## borophosphosilicate glass with three B and two P to 14 Si (modelled as Si28B6P4O75), reaction P-O + H2S → P-SH + H-O of one molecule with one P-O bond, at one 1.59 Å bond picked as typical, with the attacked P bonded to 4 O, and the leaving O to 1 P and 1 Si at an angle of 129° to the bond, before the molecule comes
r²SCAN+rVV10 results
remark: the glass is a bond-switching model
net Bader charge of the phosphorus atom under attack: 3.75 e
net Bader charge on the departing O: -1.60 e

## phosphosilicate glass with one P to eight Si (modelled as Si32P4O74), reaction P-O + H2S → P-SH + H-O of one molecule with one P-O bond, at one 1.59 Å bond picked for a low transition state and for a low product, with the attacked P bonded to 4 O, and the leaving O to 1 P and 1 Si at an angle of 136° to the bond, in the product
r²SCAN+rVV10 results
remark: the glass is a bond-switching model
net Bader charge of the phosphorus atom under attack: 3.32 e
net Bader charge on the departing O: -1.48 e
QTAIM charge of the molecule's S atom: -0.39 e
q$_{Bader}$(transferred H): 0.67 e